{"compound": "Ca2Si", "space_group": "Fm-3m", "method": "GGA-PBEsol", "largest normal-mode wavenumber at the simulation cell's Brillouin-zone center [cm^-1]": 240.3}